Q: What does PBEsol on HSE06 geometries give for the Pt$_\text{Si}$–S$_\text{Si}$ center in silicon-I (charge +1, spin 1/2, about C1 symmetry, nucleus: Si with 3 Si at 2.34 to 2.37 Å and 1 Pt at 2.35 Å, 2.35 Å from the atom with the most spin)?
A: The Voronoi atomic spin population ρ is 0.119 electrons.

Q: What does ωB97M-V/SMD//B3LYP-D4 give for the Ge-Ge bond scission of the native-oxide-covered Ge model cluster Ge(OGeH$_{3}$)(GeH$_{3}$)$_{2}$-GeH$_{3}$ by HF$_{2}$⁻ in water (3 further explicit waters, etchant at 1 mol/L, direct path with no adduct) (remark: this method missed its lab check; ωB97M-V's barriers for Ge and SiGe are far above those from measured etch rates)?
A: The gas-phase electronic contribution to the activation free energy at 25 °C is 43.1 kJ/mol, the continuum solvation contribution to ΔG‡ at 25 °C is 27.3 kJ/mol, the zero-point energy contribution to the Gibbs free energy of activation at 25 °C is -3.7 kJ/mol, the ΔH‡_thermal (25 °C, excl. ZPE) is 0.3 kJ/mol and the entropic barrier −TΔS‡ at 25 °C is 55.7 kJ/mol.

Task: estimate the ωB97M-V/SMD//B3LYP-D4 result for aq. Br$_{2}$ oxidation of GaCl$_{2}$(H$_{2}$O)-NH$_{2}$ (Ga-N bond, GaN cluster model) (3 further explicit waters, etchant at 1 mol/L, multistep oxidation) (remark: this method missed its lab check; includes the metal's uptake of water; the metal may hold too few waters).
Answer: electronic energy ΔE of the prereaction complex referenced to the free reactants -36.5 kJ/mol, electronic energy of the first intermediate relative to the separated reactants (with the bond whole and no new group other than water on the metal) -24.3 kJ/mol, electronic energy of the second intermediate relative to the separated reactants (with the bond whole and no new group other than water on the metal after the oxidant has split) -50.8 kJ/mol, ΔE$_{el}$(TS3, Ga–Br formation) vs. separated reactants -33.5 kJ/mol, electronic energy of the third intermediate relative to the separated reactants (with the bond whole and a new group other than water on the metal after the oxidant has split) -37.8 kJ/mol and electronic energy change from the isolated reactants to the product complex -43.5 kJ/mol

Task: estimate the binary-encounter-Bethe (BEB) theory on Hartree-Fock orbitals with an ωB97M-V threshold result for gaseous InClI2 (name: chlorodiiodoindium) (remark: this method missed its lab check).
Answer: maximum total EI cross section 16.4 Å²

Task: estimate the optB88-vdW on rev-vdW-DF2 geometries result for an ordered monolayer of the alkyne C6H10 (R-C≡CH → RCC* + ½ H2, R = butyl) on adsorbate-free Al(111) surface (4.15 molecules per nm², 2 per cell) (remark: not checked against measurements; a thicker slab binds a little more weakly).
Answer: average reaction energy per adsorbate (uncoated surface and gas as reference, negative = favourable) -1.01 eV

Task: estimate the r2SCAN meta-GGA result for (V_O + H) near the interface of polar-oriented GaN with overlying SiO$_{2}$ (5.8 Å into the amorphous SiO2 from interface 1, the Ga face, (0001), of GaN against SiO2) (remark: one site in one model; shallow levels aren't counted; the passivant doesn't stay bonded at the defect; the defect moves or rebonds away from this site).
Answer: stable charge state at the VBM of GaN 3 e and stable charge state at the CBM of GaN 1 e

Task: estimate the DD-r2SCAN result for the point defect F$_\text{i}$ in low quartz (silica) (net spin 1 μB at charge 0 and 0 μB at charge -1).
Answer: mass-weighted displacement ΔQ between charge states 0 and -1 5.46 amu^½ Å and maximum atomic displacement between charge states 0 and -1 0.41 Å

Q: What does HSE06 hybrid DFT give for oxygen interstitial near the interface between orthorhombic Hf$_{0.5}$Zr$_{0.5}$O$_{2}$(100) and amorphous Al$_{2}$O$_{3}$ (4.4 Å into the amorphous Al2O3 from interface 1, bonded to 3 Al at charge 0, bonded to 3 Al at charge -2) (remark: one site in one model; a metastable level; not converged with the cell's size; a charge may be bound only by the small cell; its depth differs with its charge; this method missed its lab check)?
A: The (-1/-2) charge transition level above the VBM of orthorhombic Hf$_{0.5}$Zr$_{0.5}$O$_{2}$ is 2.13 eV, the (-1/-2) defect level below E$_{C}$ of o-Hf$_{0.5}$Zr$_{0.5}$O$_{2}$ is 3.44 eV, the defect level (-1/-2) above E$_{V}$ of a-Al$_{2}$O$_{3}$ is 1.70 eV and the energy from the -1/-2 transition level up to the amorphous Al$_{2}$O$_{3}$ CBM is 3.74 eV.

Q: What does r2SCAN meta-GGA give for the point defect N$_\text{C}$ in C (carbon) (No. 227) (charge -1, C3v symmetry)?
A: The interatomic distance d_N–C from the defect N, averaged over 3 adjacent C atoms is 1.441 Å and the total magnetic moment (spin contribution) is 0 μ_B.

Task: estimate the harmonic transition-state theory on r2SCAN+rVV10//rev-vdW-DF2 result for the reaction Ni(CH2CHCH2)(Cp)* → Ni(CH2CHCH2)* + (Cp)* on Si-terminated NiSi2(111) precovered with 5.2 CH2CHCH2 per nm² (1.15 nm² cell) (remark: the same calculation in rev-vdW-DF2 missed its lab check on clean surfaces' barriers; the surface itself rearranges; the layer rearranges into a lower form than its reference; counts from the reactant's rearranged layer; the top may be too high, as its layer is in a higher form than the reactant's; the search may have missed a lower arrangement of the layer; a lower path may have been missed; only an estimate, as no saddle converged; may be too fast, as any rise to the separated fragments isn't counted).
Answer: log10(k$_{1}$/s⁻¹), forward step, T = 200 °C -34.7, log10(k$_{1}$/s⁻¹), forward step, T = 300 °C -26.4 and log10(k$_{1}$/s⁻¹), forward step, T = 400 °C -20.6

Q: What does r2SCAN+rVV10 give for the ligand transfer F* + BCl3 → Cl* + BFCl2, which hands Cl to a top Ba atom (originally bonded to 7 F) on (111) surface of BaF$_{2}$ (1.48 nm² cell) (remark: not checked against measurements)?
A: The energy of adsorption before the reaction step (negative if bound) is -1.71 eV, the reaction energy from the separated reactants to the separated products is -0.90 eV, the ΔE$_{rxn}$ (separated reactants → adsorbed products, before desorption) is -1.26 eV and the desorption energy of the volatile product is 0.36 eV.

Q: What does r2SCAN ΔSCF on r2SCAN+rVV10 geometries give for an F atom (bonded to Si of the surface; one of 3 alike) of reacted SF4 (split into FS (on Co and Si) and 3 × F (on Si)) on bare CoSi2(111), ending in a Si-Co-Si trilayer (coverage 0.91 per nm²) (remark: not checked against measurements; other products may be lower)?
A: The ΔE$_{B}$(F 1s) + Φ(adsorbate-free surface), relative to the average over 4 F bonded to S in gaseous SF$_{4}$ is -3.84 eV, the initial-state part of the F 1s shift (relative to F bonded to S in gaseous SF4, a mean over 4 such atoms, after adding the adsorbate-free surface's work function) is -1.26 eV and the final-state (screening) part of the F 1s shift (relative to F bonded to S in gaseous SF4, a mean over 4 such atoms, after adding the adsorbate-free surface's work function) is -2.58 eV.